Computed values

When Na6At5Cl (space group C2/m) is calculated with r2SCAN+rVV10, the Vzz(Cl) is 0.102 ×10²¹ V/m², the Cl quadrupolar asymmetry parameter ηQ is 0.81, the Cl quadrupolar coupling constant CQ (absolute value) is 0.202 MHz and the frequency of the uppermost Cl NQR line is 0.111 MHz.
We ran r2SCAN meta-GGA on GaCmO3 (space group Pnma) and found that its Vzz(Ga) is 0.85 ×10²¹ V/m², its Ga quadrupolar asymmetry parameter ηQ is 0.89, its Ga quadrupolar coupling constant CQ (absolute value) is 3.52 MHz and its frequency of the uppermost Ga NQR line is 1.98 MHz.
We ran r2SCAN meta-GGA on Ti2VPdN (space group P4/mmm) and found that its Vzz(Ti) is -7.43 ×10²¹ V/m², its Ti quadrupolar asymmetry parameter ηQ is 0.11, its Ti quadrupolar coupling constant CQ (absolute value) is 44.3 MHz, its frequency of the uppermost Ti NQR line is 9.49 MHz, its Vzz(V) is -8.58 ×10²¹ V/m² and its V quadrupolar asymmetry parameter ηQ is 0.00.
When C4H9NO (space group #14) is calculated with r2SCAN+rVV10, the Vzz(O) is -13.5 ×10²¹ V/m², the O quadrupolar asymmetry parameter ηQ is 0.54, the O quadrupolar coupling constant CQ (absolute value) is 8.38 MHz, the frequency of the uppermost O NQR line is 2.39 MHz, the Vzz(N) is -5.65 ×10²¹ V/m² and the N quadrupolar asymmetry parameter ηQ is 0.35.
When BaN2H4 (space group #141) is calculated with r2SCAN meta-GGA, the Vzz(Ba) is -7.22 ×10²¹ V/m², the Ba quadrupolar asymmetry parameter ηQ is 0.00, the Ba quadrupolar coupling constant CQ (absolute value) is 41.2 MHz, the frequency of the uppermost Ba NQR line is 20.6 MHz, the Vzz(N) is -7.77 ×10²¹ V/m² and the N quadrupolar asymmetry parameter ηQ is 0.78.
We ran r2SCAN meta-GGA on La2CuAg3 (space group Fmmm) and found that its Vzz(Cu) is 5.51 ×10²¹ V/m², its Cu quadrupolar asymmetry parameter ηQ is 0.01, its Cu quadrupolar coupling constant CQ (absolute value) is 29.3 MHz and its frequency of the uppermost Cu NQR line is 14.6 MHz.
We ran r2SCAN meta-GGA on Zn9Ir2Sr (space group #141) and found that its Vzz(Sr) is 0.45 ×10²¹ V/m², its Sr quadrupolar asymmetry parameter ηQ is 0.00, its Sr quadrupolar coupling constant CQ (absolute value) is 3.35 MHz and its frequency of the uppermost Sr NQR line is 0.558 MHz.
When BaAgAu2Ga (space group I-4m2) is calculated with r2SCAN meta-GGA, the Vzz(Ba) is 4.58 ×10²¹ V/m², the Ba quadrupolar asymmetry parameter ηQ is 0.00, the Ba quadrupolar coupling constant CQ (absolute value) is 26.2 MHz, the frequency of the uppermost Ba NQR line is 13.1 MHz, the Vzz(Ag) is 3.05 ×10²¹ V/m² and the Ag quadrupolar asymmetry parameter ηQ is 0.00.
When K3Pr2YS6 (space group C2/m) is calculated with r2SCAN+rVV10, the Vzz(Y) is 1.23 ×10²¹ V/m² and the Y quadrupolar asymmetry parameter ηQ is 0.03.
We ran r2SCAN meta-GGA on Nb4Ta2C3S3 (space group #15) and found that its Vzz(Ta) is 8.54 ×10²¹ V/m², its Ta quadrupolar asymmetry parameter ηQ is 0.06, its Ta quadrupolar coupling constant CQ (absolute value) is 655 MHz and its frequency of the uppermost Ta NQR line is 140 MHz.
When CuBaF6 (space group #166) is calculated with r2SCAN meta-GGA, the Vzz(Ba) is -3.12 ×10²¹ V/m², the Ba quadrupolar asymmetry parameter ηQ is 0.00, the Ba quadrupolar coupling constant CQ (absolute value) is 17.8 MHz, the frequency of the uppermost Ba NQR line is 8.90 MHz, the Vzz(Cu) is 0.35 ×10²¹ V/m² and the Cu quadrupolar asymmetry parameter ηQ is 0.00.
When La3CoAl3Sn2 (space group P-62m) is calculated with r2SCAN meta-GGA, the Vzz(La) is -4.73 ×10²¹ V/m², the La quadrupolar asymmetry parameter ηQ is 0.83, the La quadrupolar coupling constant CQ (absolute value) is 23.6 MHz, the frequency of the uppermost La NQR line is 4.67 MHz, the Vzz(Co) is 4.11 ×10²¹ V/m² and the Co quadrupolar asymmetry parameter ηQ is 0.03.